When O⁻ production by DEA to gas-phase WO2H2 with W(O)H2 as the neutral fragment is calculated with r2SCAN-D4//ωB97X-D3(BJ) (remark: not checked against measurements), the Eth (thermochemical, 0 K) is 6.20 eV.
We ran PBE0-D3(BJ)//ωB97X-D3(BJ) on the Zn(OAc)⁺ + Cl + 2e⁻ channel in electron ionization of gaseous ZnCl(OAc) (remark: not checked against measurements) and found that its Eth (thermochemical, 0 K) is 12.37 eV.
We ran ωB97M-V//ωB97X-D3(BJ) on the gas-phase dissociative ionization e⁻ + Zn(CH2SiMe3)Cl → ZnCl⁺ + CH2SiMe3 + 2 e⁻ (remark: not checked against measurements) and found that its Eth (thermochemical, 0 K) is 12.13 eV.
When the gas-phase dissociative electron attachment e⁻ + MoO2Cl(OtBu) → MoOCl(OtBu)⁻ + O is calculated with PBE0-D3(BJ)//ωB97X-D3(BJ) (remark: not checked against measurements), the Eth (thermochemical, 0 K) is 4.77 eV.
When F⁻ production by DEA to gas-phase WF5(NH2) with WF4(NH2) as the neutral fragment is calculated with r2SCAN-D4//ωB97X-D3(BJ) (remark: not checked against measurements), the Eth (thermochemical, 0 K) is 1.45 eV.
When the gas-phase dissociative electron attachment e⁻ + Sn(CH2SiMe3)Cl3 → SnCl3⁻ + CH2SiMe3 is calculated with ωB97M-V//ωB97X-D3(BJ) (remark: not checked against measurements), the Eth (thermochemical, 0 K) is -1.06 eV.
We ran PBE0-D3(BJ)//ωB97X-D3(BJ) on the gas-phase dissociative ionization e⁻ + HfCpMe → HfCp⁺ + CH3 + 2 e⁻ (remark: not checked against measurements; a ground state's spin is unsure) and found that its Eth (thermochemical, 0 K) is 8.97 eV.
When Br⁺ fragment ion production via e⁻ + AlBr3 → AlBr2 + Br⁺ + 2e⁻ in the gas phase is calculated with CCSD(T)//ωB97X-D3(BJ) (remark: not checked against measurements), the Eth (thermochemical, 0 K) is 15.87 eV.
We ran B2GP-PLYP-D3(BJ)//ωB97X-D3(BJ) on dissociative electron attachment to gas-phase RuCl3(OH) yielding RuCl2(OH)⁻ + Cl (remark: not checked against measurements) and found that its Eth (thermochemical, 0 K) is -0.28 eV.
We ran r2SCAN-D4//ωB97X-D3(BJ) on the gas-phase dissociative electron attachment e⁻ + BF3(OH2) → BF2(OH2) + F⁻ (remark: not checked against measurements) and found that its Eth (thermochemical, 0 K) is 3.90 eV.
We ran ωB97M-V//ωB97X-D3(BJ) on Br⁺ fragment ion production via e⁻ + LuBr3 → LuBr2 + Br⁺ + 2e⁻ in the gas phase (remark: not checked against measurements) and found that its Eth (thermochemical, 0 K) is 16.22 eV.
When the gas-phase ion-pair formation e⁻ + GeH2Ph → GeHPh⁺ + H⁻ + e⁻ is calculated with B2GP-PLYP-D3(BJ)//ωB97X-D3(BJ) (remark: not checked against measurements), the Eth (thermochemical, 0 K) is 9.64 eV.
We ran B2GP-PLYP-D3(BJ)//ωB97X-D3(BJ) on dissociative electron attachment to gas-phase MoHCl3 yielding MoCl3⁻ + H (remark: not checked against measurements) and found that its Eth (thermochemical, 0 K) is -0.02 eV.
We ran ωB97M-V//ωB97X-D3(BJ) on the gas-phase dissociative ionization e⁻ + InH2(OSiMe3) → InH2⁺ + OSiMe3 + 2 e⁻ (remark: not checked against measurements) and found that its Eth (thermochemical, 0 K) is 10.77 eV.
We ran r2SCAN-D4//ωB97X-D3(BJ) on H⁺ fragment ion production via e⁻ + CH2Br → CHBr + H⁺ + 2e⁻ in the gas phase (remark: not checked against measurements; a ground state's spin is unsure) and found that its Eth (thermochemical, 0 K) is 18.03 eV.
When I⁺ fragment ion production via e⁻ + BBrI2 → BBrI + I⁺ + 2e⁻ in the gas phase is calculated with CCSD(T)//ωB97X-D3(BJ) (remark: not checked against measurements), the Eth (thermochemical, 0 K) is 13.54 eV.